Calculated properties

ordered LiTa0.5Nb0.5O3 (R3)
functional: PET-OMAD-S (machine-learned potential)
E_mix (ref. LiTaO3 and LiNbO3, both R3c): 2.144 meV atom⁻¹